Computed values

Formula & Case & Theory & Remark & Result \\
\hline
glassy ZrSiO₄ & reaction Zr-O + NH3 → Zr-NH2 + H-O of one molecule with one Zr-O bond, one 1.98 Å bond screened for a low transition-state energy, first shell of attacked Zr: 6 O, of leaving O: 2 Zr at 103° from the bond, before the molecule is introduced & r²SCAN+rVV10 & a learned potential made the glass & Bader charge on the attacked Zr atom 2.68 e; atoms-in-molecules (AIM) net charge of the leaving oxygen -1.16 e \\
glassy Zr₂Al₂O₇ & reaction Zr-O + NH3 → Zr-NH2 + H-O of one molecule with one Zr-O bond, representative Zr–O bond of 2.02 Å, attacked Zr 7-coordinated by O, leaving O bonded to 1 Al and 2 Zr at 106° and 121° to the bond, transition state & r²SCAN+rVV10 & a learned potential made the glass; other bonds change too; the attacked bond doesn't fully break & Bader charge on the attacked Zr atom 2.65 e; atoms-in-molecules (AIM) net charge of the leaving oxygen -1.40 e; Bader charge of the nitrogen from the molecule -1.49 e; Bader charge of the transferred hydrogen 0.57 e \\